Calculated properties

Crystal	Space group	System	Theory	Remark	Result
C-type yttrium sesquioxide	-	vacancy–N defect pair (V_Y–N_O), in its lowest form at each charge	HSE06	its two charges lie on unlike sites or axes; not checked against measurements	(+/0) level relative to the valence band maximum 2.46 eV; pressure coefficient of the (+1/0) charge transition level with respect to the valence band edge 28 meV/GPa; ∂(E_CBM − ε(+1/0))/∂P 1 meV/GPa
amorphous Ta2O5 surface with an OH density of 4.7 nm⁻²	-	reaction O-H* + Hf(MeCp)2Me2 → O-Hf(MeCp)2Me* + CH4 (Hf(MeCp)2Me2 = dimethylbis(methylcyclopentadienyl)hafnium), 1.27 nm² cell, gas at 10 Pa	transition-state theory on HSE06-D3(BJ)//r2SCAN+rVV10	not checked against measurements; one patch of a glass that a learned potential made; the slab has a lower form	Ea for desorption of the gaseous product (Arrhenius, 250 °C) 0.17 eV; decadic logarithm of the rate constant for release of the gaseous product from the surface in s⁻¹ at 250 °C 11.6
pair of neutral Xe and Os atoms in vacuum	-	lowest electronic state found, head-on collision, by centre-of-mass energy	scalar-relativistic r2SCAN	not checked against measurements	distance of closest approach r0 at E = 300 eV 1.021 Å; distance of closest approach r0 at E = 1000 eV 0.763 Å; distance of closest approach r0 at E = 3000 eV 0.562 Å
InMe3 adsorbed on aminated monoclinic HfO2(001), with 3.8 bridging NH2 and 3.8 bridging OH per nm²	-	coverage 0.95 per nm², intact	rev-vdW-DF2//r2SCAN+rVV10	not checked against measurements; the surface is metastable, as it has a lower form	Ead (negative values indicate attraction to the surface) -0.87 eV
gaseous VOBr	-	name: bromooxovanadium	ωB97M-V//ωB97X-D3(BJ)	-	spin multiplicity of the lowest electronic state 3
β-ZrF4(100)	-	ligand transfer F* + Si(CH3)4 → CH3* + SiF(CH3)3, which hands CH3 to a top Zr atom (originally bonded to 6 F), 1.54 nm² cell	RPBE//r2SCAN+rVV10	not checked against measurements	adsorption energy before reaction (negative if bound) 0.49 eV; energy change of reaction, separated reactants to products after desorption 0.93 eV; reaction energy from the separated reactants to the adsorbed products, before desorption 1.14 eV; desorption energy (E_des) of the gas-phase product -0.21 eV
reaction Al(CH3CH(CH2)CH3)(CH3)* → Al(CH3CH(CH2)CH3)* + CH3* on Al-terminated γ-TiAl(110)	-	-	RPBE//rev-vdW-DF2	the top lies below the separated reactants or products	activation energy from the adsorbed reactant -0.03 eV
substitutional magnesium on an titanium site in a-TiN	-	mean over sites	r2SCAN	not checked against measurements; a learned potential made the glass; sites were chosen for an easy hop of the host's atom	binding energy to a neighboring Ti vacancy (positive = attractive) 0.07 eV; ΔE‡ for the hop into a neighboring Ti vacancy 0.51 eV; vacancy-hop activation energy relative to Ti self-diffusion (migration barrier difference minus binding energy) -0.89 eV
aqueous cleavage of the Ge-Si bond of Ge(OSiH3)3-SiH3 (a cluster model of SiGe under its native oxide) by HF	-	3 further explicit waters, etchant at 1 mol/L, direct path with no adduct	r2SCAN-D4/SMD//B3LYP-D4	this method missed its lab check	Gibbs free energy of the reactant complex relative to the separated reactants at 25 °C 25.7 kJ mol⁻¹; ΔG‡ relative to separated reactants (Ge–F forming, Ge–Si breaking, 4 H transfers, 25 °C) 168.1 kJ mol⁻¹; Gibbs free energy of the product complex relative to the separated reactants at 25 °C 2.3 kJ mol⁻¹
ordered Hf0.5Zr0.5O2	Pc	H–Sc defect pair (H_i–Sc_Hf), polar orthorhombic phase, Hf and Zr in alternate (001) planes, charge +1, C1 symmetry, local vibrational mode: the 2nd highest of 3, a bend or wag of H across its bond to O	RPBE at r2SCAN's lattice	-	mode frequency (harmonic) 951 1/cm
clean (100) surface of NiO	-	reaction Ni* + 2 HCl(g) + 2 NMe3(g) → Ni vacancy holding 2 H + NiCl2(NMe3)2(g) at a top Ni atom (originally bonded to 5 O), 1.38 nm² cell	HSE06-D3(BJ)//r2SCAN+rVV10	not checked against measurements	overall reaction energy, normalised to the number of atoms removed -1.84 eV
hydroxylated α-Al2O3(0001), with 15.3 bridging OH per nm², after replacing 5.1 OH per nm² by F	-	reaction OH(surface) + HF(g) → F(surface) + H2O(g), 1.37 nm² cell	rev-vdW-DF2//r2SCAN+rVV10	not checked against measurements	mean reaction energy between zero coverage and this coverage -0.66 eV; mean differential reaction energy over the coverage step from 0.7 per nm² to this coverage -0.65 eV
HfSiO4 in the amorphous state	-	one H2 molecule, at one cell's bottleneck, in a ring of 3 Hf, 4 Si and 7 O atoms, centred 1.95 Å from the nearest atom of the undisturbed glass, closest contact H to O 2.09 Å, at the transition state	r2SCAN+rVV10	a learned potential made the glass	ω_harm of the guest (highest mode, fixed host) 4470 1/cm; 2nd highest harmonic frequency of the guest (host atoms fixed) 870 1/cm; harmonic wavenumber ν̃ of the 3rd highest guest mode in a rigid glass matrix 540 1/cm; rigid-host harmonic frequency ω of guest mode 4 (in descending order of frequency) 420 1/cm; rigid-host harmonic frequency ω of guest mode 5 (in descending order of frequency) 300 1/cm
adsorbed HCHO on alpha-quartz SiO2(0001), 9.7 geminal SiOH/nm²	-	coverage 0.70 per nm², reacted: CH3O2 (with OH from the surface, on Si)	r2SCAN+rVV10	this method missed its lab check; other products may be lower	ΔE_ads, reactive, from the gas phase (exothermic < 0) -0.84 eV
polar orthorhombic (Pca21) Hf0.5Zr0.5O2 with Y on 6.25% of the cation sites and Ta on 6.25% of the cation sites	-	stress-free, one quasi-random Hf14Zr14Y2Ta2O64 cell, uniform polarization reversal with oxygen crossing the cation planes, through Pbcm	LDA	the same calculation in r2SCAN+rVV10 missed its lab check; real films switch at far lower fields	Ec,int from the path's maximum slope, forward direction 17.0 MV/cm; Ec,int from the path's maximum slope, backward direction 17.1 MV/cm
AlN(10-10), with one NH2 on each top Al and one H on each top N	-	band of the Al-N stretch of NH2 bonded to Al (mixed with the motion of the slab's own bonds; one mode per cell) at the reacting site after the step N-H* + Hf(NEtMe)4 → N-Hf(NEtMe)3* + HNEtMe, 0.9 nm² cell	PBEsol	not checked against measurements; the product may have lower forms	per-cell infrared absorption intensity for light polarized normal to the surface 10 km/mol
H in place of O at the 180° domain wall on (100) in polar orthorhombic (Pca21) Hf0.5Zr0.5O2	-	with the tetragonal pattern reversed and the polar layers in register, cations ordered in planes that alternate along c, charge +1, defect at (0.25, 0.75, 0.25) of the non-polar parent's cell, 3-fold O site, one defect per 51 Å² of wall	r2SCAN+rVV10	not checked against measurements; the two domains differ here, though by symmetry they shouldn't; the wall doesn't stay at some places; the wall slides freely from some places; uncorrected for its images' field, which can attract the wall	defect binding energy at the domain wall, where positive values favour binding 0.347 eV
amorphous InGaZnO4 of low density (5.24 g/cm³)	-	O atom (neighbours Zn at 1.90 Å (which has 3 O), Ga at 1.96 Å (5 O), In at 2.23 Å (5 O), In at 2.49 Å (5 O); 3.26 Å from the defect) at an O vacancy (charge +2; the missing O was bonded to 1 Ga and 2 Zn; nearest metals Zn at 2.1 Å, Zn at 3.1 Å, Zn at 3.3 Å, Zn at 3.4 Å and In at 3.4 Å), 1 eV broadening, energy scale calibrated to ZnO's measured peak	r2SCAN with a full core hole	such values missed their lab check; a learned potential made the glass; includes a lasting rearrangement of the glass	oxygen K-edge photoabsorption onset (defined by σ reaching 0.25 Mb) 531.47 eV; E_centroid (O K-edge XAS, 528–548 eV) 538.55 eV; O K-edge NEXAFS peak position (1st of 2) 534.1 eV; O K-edge absorption peak energy (2nd of 2 peaks) 538.9 eV
Ni substituting for one Al atom in the first layer of the Al(111) surface	-	-	rev-vdW-DF2	-	height of the nickel atom over the uppermost atoms of the pristine surface -0.44 Å; off-centre displacement of the nickel atom 0.44 Å; Ni–Al nearest-neighbour distance 2.48 Å; Ni Bader charge -1.39 e; maximum atomic displacement d_max in the host 0.12 Å
rutile TiO2 with 2 La for Ti and 2 interstitial Li in 8 formula units	-	lowest arrangement found, stress-free, space group Ima2	r2SCAN+rVV10	not checked against measurements	average bond length at the Ti sites 1.885 Å; shortest bond distance involving titanium 1.723 Å; effective co-ordination number of titanium 4.5; maximum displacement d_max of Ti from its ideal site 0.58 Å; average bond length at the La sites 2.388 Å; shortest bond distance involving lanthanum 2.333 Å
amorphous In-Ga-Zn oxide (In:Ga:Zn = 1:2:1)	-	O atom (bonded to 1 Ga and 2 Zn; 2.35 Å from the defect) at an O vacancy (charge 0; the missing O was bonded to 1 In and 2 Ga; nearest metals Ga at 1.4 Å, In at 1.7 Å, Ga at 2.9 Å, Zn at 3.3 Å and Ga at 3.4 Å)	LAK on r2SCAN geometries	such values missed their lab check; a learned potential made the glass	¹⁷O quadrupole coupling constant (C_Q) -3.05 MHz
an isolated pair of neutral Nb and Au atoms	-	lowest electronic state found, head-on collision, by centre-of-mass energy	scalar-relativistic CCSD(T)	not checked against measurements	distance of closest approach r0 at E = 1 eV 1.955 Å; distance of closest approach r0 at E = 3 eV 1.866 Å; distance of closest approach r0 at E = 10 eV 1.687 Å; distance of closest approach r0 at E = 30 eV 1.465 Å; distance of closest approach r0 at E = 100 eV 1.201 Å; distance of closest approach r0 at E = 300 eV 0.967 Å
abstraction SiH2I2(g) + Cl(g) → SiHI2(g) + HCl(g)	-	-	CCSD(T)//ωB97X-D3(BJ)	-	H(products) − H(reactants) at 298 K -61.8 kJ mol⁻¹
fully strained (unrelaxed in-plane) epitaxial Ta layer on Al(111)	-	-	r2SCAN+rVV10	this method missed its lab check on wetting	formation energy per atom of monolayer 1 relative to the unstrained bulk metal (negative = wetting) 0.89 eV; film growth energy per atom for monolayer 2, referenced to the relaxed bulk metal 0.03 eV; film growth energy per atom for monolayer 3, referenced to the relaxed bulk metal 0.21 eV; change in surface energy on adding the first monolayer, relative to the bulk metal 2.08 J/m^2; binding energy per atom of the first monolayer relative to free atoms (positive = bound) 7.41 eV; burial energy per atom of the first monolayer, below the substrate's top layer -1.06 eV